InGaZnO₄ (amorphous, low density, 4.75 g/cm³), O atom (bonded to 2 In and 2 Ga at 1.89 to 2.34 Å), no defects, quench #6
functional: LAK on r²SCAN geometries
remark: such values missed their lab check; a learned potential made the glass
C_Q (e²qQ/h) of ¹⁷O: 1.51 MHz